Computed values

* substitutional W on the Al sublattice at the NiAl(110)/N-terminated wurtzite AlN(000$\bar{1}$) coincidence interface, one solute atom per 0.93 nm², with AlN strained 3.7% and -2.7% to fit a 8:11 surface-cell match at 12.4° rotation: PBEsol (remark: not checked against measurements; an idealized interface, with no sites tried inside the AlN) lowest segregation energy, referenced to a substitutional site in bulk NiAl (negative values favour segregation) -0.43 eV
* Mn at an Al site of the [1$\bar{1}$0] Σ9 (221) symmetric tilt grain boundary in NiAl with the CsCl structure, solute swapped for an Al atom 2.3 Å from the plane of the boundary, one per 0.74 nm² of boundary area: r2SCAN (remark: not checked against measurements) ΔE$_{seg}$ from a substitutional site in bulk NiAl (negative = attractive) 0.05 eV
* Mo substituting for Ni at the coincidence interface of NiAl(110) with O-terminated α-quartz SiO2(0001), one solute atom per 1.74 nm², matched at 15:8 surface cells, rotated by 30°, SiO2 strained by 2.9% and 0.8%: r2SCAN (remark: not checked against measurements; an idealized interface, with no sites tried inside the SiO2; the partner has distorted) lowest segregation energy, referenced to a substitutional site in bulk NiAl (negative values favour segregation) -1.10 eV
* Ru-for-Al substitution at the NiAl(110)‖bcc-Ta(110) coincidence interface, solute on the most open Al site, 0.70 nm² per solute atom, 2:3 surface-cell match, 0° rotation, Ta strain 0.1% and 0.1%: r2SCAN (remark: not checked against measurements; an idealized interface, with no sites tried inside the Ta) ΔE$_{seg}$ from a substitutional site in bulk NiAl (negative = attractive) -1.13 eV